DFT results

## V4Fe7RhSi4 (space group P-43m)
DFT (PBEsol) results
net spin moment: 0.25 μB per atom

## TaCo5 (space group P-62m)
DFT (r2SCAN) results
net spin moment: 1.02 μB per atom

## MoMnOsZn (space group F-43m)
DFT (r2SCAN) results
net spin moment: 1.01 μB per atom

## Mn2Pt2Ni5 (space group C2/m)
DFT (PBEsol) results
net spin moment: 1.16 μB per atom

## DyIBr (space group P21/m)
r2SCAN+D3(BJ) results
net spin moment: 1.43 μB per atom

## BaVAs2O8 (space group C2/m), -0.5% biaxial strain in the (001) plane
DFT (PBEsol) results
net spin moment: 0.08 μB per atom

## Rb3FeO4 (space group I4/mmm)
hybrid DFT (HSE06) results
net spin moment: 0.62 μB per atom

## Co3AgCu4 (space group Pmm2), on the lattice of Pt3AgCu4
DFT (LDA) results
net spin moment: 0.59 μB per atom

## La3FeAl2O9 (space group Cmmm), +1.6% uniaxial strain along [010], other dimensions held
DFT (PBEsol) results
net spin moment: 0.08 μB per atom

## cubic perovskite calcium manganite
hybrid DFT (HSE06) results
remark: not the ground state
net spin moment: 0.60 μB per atom

## Nb2Co7 (space group C2/m)
mBEEF results
net spin moment: 0.94 μB per atom

## MoZrTi2O8 (space group P422), at 1.5 GPa
rMS-RPBEl results
net spin moment: 0.17 μB per atom